Calculated properties

According to DFT-r2SCAN, In<sub>7</sub>Ag<sub>24</sub>Si (Pm-3m) has a calculated VBM–CBM gap of 0.00 eV.